According to DFT (r2SCAN), trigonal Bi₂S [P-3m1] has a formation energy of -0.19 eV/atom. At the r2SCAN+rVV10 level, CsBiO3 [P63/mmc] shows a formation energy of -1.18 eV/atom. When Na2SnO3 (phase not stated) is measured, the formation enthalpy is -276 kcal/mol (298 K). According to DFT (r2SCAN), monoclinic sodium stannate [C2/c] has a formation energy of -1.93 eV/atom. In experiments on AlO(OH) (boehmite, Cmcm), the formation enthalpy is -987.4 kJ/mol (298 K). At the DFT (r2SCAN) level, AlO(OH) [Cm] shows a formation energy of -2.45 eV/atom. At the DFT (LDA) level, trigonal Ni₂ReTe₆ [P-31m] shows a formation energy of -0.06 eV/atom. At the DFT (r2SCAN) level, triclinic Zn₁₆Ge₁₆AsN₃₁ [P1] shows a formation energy of -0.29 eV/atom. At the HSE06+D3 level, trigonal Sm₂Mg₂NiCuBi₄ [P3m1] shows a formation energy of -0.53 eV/atom. At the DFT (r2SCAN) level, orthorhombic TlBa₂TaNb₂O₁₀ [Pmma] shows a formation energy of -2.95 eV/atom. At the DFT (r2SCAN) level, orthorhombic SiNF [Pca2₁] shows a formation energy of -2.18 eV/atom. According to DFT (r2SCAN), ScTi8O6 [P-3m1] has a formation energy of -2.26 eV/atom. Experimentally, Ni3Si (Pm-3m) has a formation enthalpy of -149.1 kJ/mol (298 K). According to DFT (r2SCAN), tetragonal trinickel silicide [I-4] has a formation energy of -0.35 eV/atom. According to r2SCAN+U+rVV10, monoclinic Bi₂Sb₃Te₅ [Pm] has a formation energy of -0.14 eV/atom. Measurements on SiO2 (P3121) find a formation enthalpy of -910.94 kJ/mol (alpha, 298 K). According to r2SCAN+rVV10, SiO2 [P3121] has a formation energy of -3.06 eV/atom. At the r2SCAN+rVV10 level, tetragonal Pr₂TeSe₂ [I-42d] shows a formation energy of -2.04 eV/atom. At the r2SCAN+rVV10 level, anti-Ruddlesden-Popper Sr4Sb2O [I4/mmm] shows a formation energy of -1.84 eV/atom. At the DFT (r2SCAN) level, monoclinic ScV₅C₅ [P2/m] shows a formation energy of -0.62 eV/atom.